Computed values

According to r²SCAN+rVV10, L12 PtCu$_{3}$ (ε_[110] = +2%, uniaxial) has an electronic density of states near the Fermi level (within about 0.2 eV) of 0.438 states/eV per atom and an average v$_{F}$ of 6.035 10⁵ m/s.
According to r²SCAN, Rh$_{2}$CoNi (No. 12) has an electronic density of states near the Fermi level (within about 0.2 eV) of 0.940 states/eV per atom, an average v$_{F}$ of 3.970 10⁵ m/s, a spin polarization near the Fermi level of -48.26 % and a largest local spin magnetic moment μ$_{spin}$ of 2.211 μ_B.
At the GGA-PBEsol level, Sr$_{2}$Cd$_{3}$O$_{5}$ (No. 65) shows an electronic density of states near the Fermi level (within about 0.2 eV) of 0.125 states/eV per atom.
At the LDA+SOC level, SiGe$_{4}$C (No. 156) (ε_[1$\bar{1}$00] = +1.5%, uniaxial) shows an electronic density of states near the Fermi level (within about 0.2 eV) of 0.086 states/eV per atom.
According to r²SCAN, Ti3Ge (Pm-3n) has an electronic density of states near the Fermi level (within about 0.2 eV) of 1.429 states/eV per atom.
According to LAK, AuSn (No. 11) has an electronic density of states near the Fermi level (within about 0.2 eV) of 0.394 states/eV per atom and an average v$_{F}$ of 10.65 10⁵ m/s.
At the GGA-PBEsol level, PbRhCl$_{6}$ (No. 166) shows an electronic density of states near the Fermi level (within about 0.2 eV) of 0.501 states/eV per atom, a C$_{11}$ of 3.02 GPa, a C$_{12}$ of 1.29 GPa, a C$_{13}$ of 3.67 GPa, a C$_{33}$ of 68.93 GPa and a C$_{44}$ of 2.42 GPa.
At the r²SCAN level, PtPdAgMg (No. 47) shows an electronic density of states near the Fermi level (within about 0.2 eV) of 0.365 states/eV per atom, an average v$_{F}$ of 7.294 10⁵ m/s, an isotropically averaged Drude plasma energy of 6.550 eV and an orientation-averaged ρλ product of 10.15 10⁻¹⁶ Ω m².
At the GGA-PBEsol level, V$_{3}$Cr (No. 123) (constrained to the Ta$_{3}$Cr lattice) shows an electronic density of states near the Fermi level (within about 0.2 eV) of 1.843 states/eV per atom, an average v$_{F}$ of 2.752 10⁵ m/s, a spin polarization near the Fermi level of -8.52 % and a largest local spin magnetic moment μ$_{spin}$ of 0.969 μ_B.
At the HSEsol level, Ta$_{2}$Co$_{3}$Cu (No. 166) (remark: doubtful: the cells may be in different spin or electronic states, so their differences needn't come from the stated change) shows an electronic density of states near the Fermi level (within about 0.2 eV) of 0.351 states/eV per atom.
According to WC, Ba$_{2}$TiTaO$_{6}$ (No. 225) has an electronic density of states near the Fermi level (within about 0.2 eV) of 0.226 states/eV per atom.
At the rSCAN level, WC-type MoP (+1.2% shear deformation between [11$\bar{2}$0] and [0001]) shows an electronic density of states near the Fermi level (within about 0.2 eV) of 0.383 states/eV per atom and an average v$_{F}$ of 6.313 10⁵ m/s.